Computed values

[r2SCAN] InScGa2O6 [R3], Ge substituting for Sc (Ge_Sc), sublattice concentration 1/4: substitution energy = 7.26 eV
[PBE+D3] InGaSSe, Cd substituting for In (Cd_In) in a sheet, sublattice concentration 1/9 (remark: doubtful: the moment doesn't fit the electron count, so bands are partly filled on this k-mesh): total magnetization of the cell = 0.523 μ_B, highest spin moment of any atom = 0.126 μ_B
[PBE] β-trigermanium tetranitride [P6_3/m], neutral native N interstitial (N_i), supercell size: 28 atoms: total magnetization of the cell = 1 μ_B, highest spin moment of any atom = 0.466 μ_B
[GFN1-xTB (tight binding)] TiV2C3 [Immm]: transverse wave speed c_T in a polycrystalline solid = 4.628 km/s, Debye temperature from elastic constants = 741.5 K
[PET-OMAD-S+D3(BJ) (machine-learned potential)] Sn5S7Se3 [Cm]: compression modulus = 43 GPa
[LAK] GaAl2P2As [Cm] (remark: doubtful): electron band mass = 0.38 mₑ
[PBE] HfTiSi [Cmcm], (001) facet, 6.4 Å thin film (remark: doubtful: it includes the strain energy of another functional's geometry): specific surface energy = 1.51 J/m2
[PBEsol] Al2Cl5F [I4/mmm]: atomic volume = 22.2 Å³ per atom
[PET-OMat-S (machine-learned potential)] TiRuTe [F-43m], (110) facet, 8.6 Å thin film: specific surface energy = 1.22 J/m2
[WC] Pb4SSe2Te [Cm]: electron band mass = 0.15 mₑ
[HSE06@PBE] hydrophilite (calcium dichloride): theoretical smallest valence-to-conduction band gap at the same k-point = 7.140 eV [measured: band gap 10.5 eV (single crystal, XPS and quantum yield)]
[HSE06@PBE] InGaAlP3 [Cm]: theoretical smallest valence-to-conduction band gap at the same k-point = 2.410 eV